Simulation summary

silylated α-cristobalite SiO2(101) (OSiMe3 coverage 2.4 nm⁻², OH coverage 2.4 nm⁻²), those unreacted C-H bonds that were held in place (30 per cell) around the step O-H* + SiMe3(NMe2) → O-SiMe3* + HNMe2, 1.6 nm² supercell
functional: finite-field PBEsol
remark: not checked against measurements; one of several forms of this termination; each bond is taken as a local mode
total infrared stretching intensity before the reaction step, polarised perpendicular to the surface: 24 km/mol

H/Ge(111) at 1 ML coverage (one H atop each surface Ge), those unreacted Ge-H bonds that were held in place (8 per cell) around the step Ge-H* + HfCl4 → Ge-HfCl3* + HCl, 1.2 nm² supercell
functional: finite-field PBEsol
remark: not checked against measurements; the product may have lower forms; each bond is taken as a local mode
integrated molar absorption coefficient summed over their IR stretching bands (after the step, field normal to the surface): 100 km/mol

otherwise H-passivated (110) surface of Si, those unreacted Si-H bonds that were held in place (9 per cell) around the step Si2H5* → SiH* + SiH4(g) (at two bonded surface atoms (Si-Si2H5 and Si-H)), 1.3 nm² supercell
functional: finite-field PBEsol
remark: not checked against measurements; each bond is taken as a local mode
total infrared stretching intensity before the reaction step, polarised perpendicular to the surface: 50 km/mol

amorphous InGaZnO4 with 6.9 OH/nm², those unreacted O-H bonds that were held in place (3 per cell) around the step O-MoO2Cl* + H2O → O-MoO2(OH)* + HCl (earlier: MoO2Cl2 binds at O-H and loses Cl as HCl), 1.2 nm² supercell
functional: finite-field PBEsol
remark: not checked against measurements; one small patch, and a learned potential made the glass; each bond is taken as a local mode
total infrared stretching intensity before the reaction step, polarised perpendicular to the surface: 50 km/mol